Calculated properties

formula	space group	method	result
FeMo₂O₄	I4₁/amd	r2SCAN+U	ferromagnetic stabilization energy relative to the lowest competing magnetic order -167 meV per magnetic atom
trigonal Fe₃B₇O₁₃I boracite	-	r2SCAN+U	crystal density 4.16 g cm⁻³; E_hull (compound itself excluded from the hull) -47 meV atom⁻¹
ScCoAl	Pnma	r²SCAN	crystal density 4.69 g cm⁻³; E_coh per atom 4.53 eV per atom; electronic DOS g(EF) 0.59 per eV per atom
CsCuTe4	Pnnm	r2SCAN+rVV10	atomic volume 36.1 Å3/atom